DFT results

Crystal  Case  Functional  Remark  Result
pristine TiN(100)  reaction [C6H6N]* + GaCl3 → Cl* + [C6H6N]GaCl2 at a full inhibitor layer of aniline (bound by aniline → C6H6N* + ½ H2; 4.5 per nm²), A = 1.78 nm² per cell  r²SCAN+rVV10  not checked against measurements; an unconfirmed saddle  TS energy relative to separated reactants 0.56 eV
hydroxylated (-111) surface of monoclinic HfO2 with terminal and bridging OH coverages of 2.3 and 2.3 nm⁻², respectively  reaction Hf(NMe2)4 → Hf(NMe2)3* + NMe2* (Hf(NMe2)4 = tetrakis(dimethylamido)hafnium) at a full inhibitor layer of aniline (bound by aniline + OH* → C6H6N* + H2O; 4.6 per nm²), less one molecule per cell,, A = 1.31 nm² per cell  r²SCAN+rVV10  not checked against measurements; from a constrained structure, not a true saddle  TS energy relative to separated reactants 3.23 eV; energy barrier with respect to the adsorbed state 3.98 eV; shift of the transition-state energy by the inhibitor, inhibited less uninhibited surface, each at its best site 5.51 eV
bare ruthenium(0001)  reaction SiC4H10* + SiC4H9* + H* → Si2C4H11* + C4H9* at a full inhibitor layer of butylsilane (bound by SiH3(nBu) → SiC4H10* + H2; 6.3 per nm²), A = 1.57 nm² per cell  rev-vdW-DF2//r²SCAN+rVV10  r2SCAN+rVV10 missed its lab check on layers' densities and losses  activation energy E_a 2.33 eV
amorphous SiO2 with 4.1 OH per 100 Å² of surface  reaction O-H* + HfCl4 → O-HfCl3* + HCl at a full inhibitor layer of phenylphosphonic acid (bound by PhPO3H2 + OH* → PC6H6O3* + H2O; 3.4 per nm²), less one molecule per cell,, A = 1.45 nm² per cell  r²SCAN+rVV10  not checked against measurements; one patch of a glass that a learned potential made; the slab has a lower form  TS energy relative to separated reactants -0.36 eV; energy barrier with respect to the adsorbed state 1.51 eV; shift of the transition-state energy by the inhibitor, inhibited less uninhibited surface, each at its best site 0.37 eV; reaction energy from the separated reactants to the adsorbed products -0.42 eV; overall reaction energy, separated reactants to separated products -0.64 eV
amorphous MoO3 with 4.1 × 10¹⁴ OH/cm² (model of Mo native oxide)  reaction Ru(tmm)(CO)3 → Ru(tmm)(CO)2* + CO (Ru(tmm)(CO)3 = tricarbonyl(trimethylenemethane)ruthenium) at a full inhibitor layer of ethanol (bound by EtOH + OH* → C2H5O* + H2O; 3.4 per nm²), less one molecule per cell,, A = 1.46 nm² per cell  rev-vdW-DF2//r²SCAN+rVV10  not checked against measurements; from a constrained structure, not a true saddle; one patch of a glass that a learned potential made  TS energy relative to separated reactants 0.98 eV; energy barrier with respect to the adsorbed state 1.54 eV; shift of the transition-state energy by the inhibitor, inhibited less uninhibited surface, each at its best site 0.12 eV
Si(100)-(2×1), with one NH2 and one H on each dimer, and every NH2 on the same side of the row  reaction N-H* + Ru(EtCp)2 → N-Ru(EtCp)* + EtCpH (Ru(EtCp)2 = bis(ethylcyclopentadienyl)ruthenium) at a full inhibitor layer of butanethiol (bound by BuSH + NH2* → C4H9S* + NH3; 3.4 per nm²), less one molecule per cell,, 1.18 nm² cell  optB88-vdW//r²SCAN+rVV10  not checked against measurements; crowded by its periodic images  energy barrier with respect to the adsorbed state 3.29 eV
amorphous Si3N4 with 4.3 NH2 and 4.3 NH per nm²  reaction N-H* + MoO2Cl2 → N-MoO2Cl* + HCl at a full inhibitor layer of octylphosphonic acid (bound by OctPO3H2 + NH2* → PC8H18O3* + NH3; 4.3 per nm²), 1.16 nm² cell  rev-vdW-DF2//r²SCAN+rVV10  not checked against measurements; its edge-sharing tetrahedra may be unusually reactive; one patch of a glass that a learned potential made; other bonds change too; the slab has a lower form  overall reaction energy, separated reactants to separated products 0.84 eV
bare tungsten(110)  HfCl4 adsorbed on a full inhibitor layer of (dimethylamino)dimethyl(3,3,3-trifluoropropyl)silane (bound by SiMe2(C2H4CF3)(NMe2) → SiC6H13NF3* + CH3*; 1.3 per nm²), less one molecule per cell,, surface cell area 1.48 nm², p = 10 Pa  transition-state theory on r²SCAN+rVV10  not checked against measurements; with estimated vibrations  log10 θ_eq of the intact molecule at 250 °C, neglecting reactions 0.0
amorphous WO3 with 4.1 OH/nm² (model of the native oxide on W)  reaction O-H* + MoCl5 → O-MoCl4* + HCl at a full inhibitor layer of ethanol (bound by EtOH + OH* → C2H5O* + H2O; 3.4 per nm²), less one molecule per cell,, A = 1.46 nm² per cell  optB88-vdW//r²SCAN+rVV10  not checked against measurements; a lower path may exist; from a constrained structure, not a true saddle; one patch of a glass that a learned potential made; the products lie above the transition state  TS energy relative to separated reactants -0.05 eV; shift of the transition-state energy by the inhibitor, inhibited less uninhibited surface, each at its best site 0.33 eV
bare Cu(111)  pentakis(dimethylamido)tantalum adsorbed on a full inhibitor layer of aniline (bound by aniline → C6H6N* + ½ H2; 5.4 per nm²), less one molecule per cell,, 1.48 nm² cell, gas at 10 Pa  transition-state theory on optB88-vdW//r²SCAN+rVV10  not checked against measurements; with estimated vibrations  log10 θ_eq of the intact molecule at 250 °C, neglecting reactions -8.2
OH-covered wurtzite CoO(0001) (5.7 bridging OH/nm²) as a model for the native oxide on Co  reaction O-[C6H11]* + Ru(EtCp)2 → O-Ru(EtCp)* + [C6H11]EtCp* (Ru(EtCp)2 = bis(ethylcyclopentadienyl)ruthenium) at a full inhibitor layer of 3-hexyne (bound by hexyne + H* → C6H11*; 2.8 per nm²), less one molecule per cell,, surface cell area 1.40 nm², p = 10 Pa  transition-state theory on r²SCAN+rVV10  not checked against measurements; a higher saddle may lie on the way; an unconfirmed saddle; the product can fall back, so it assumes a further step that takes 1 s; with estimated vibrations  log10 of the site-normalised net rate (s⁻¹) at 150 °C, parallel reactions not considered -31.5; log10 of the site-normalised net rate (s⁻¹) at 250 °C, parallel reactions not considered -26.3; log10 of the site-normalised net rate (s⁻¹) at 350 °C, parallel reactions not considered -24.3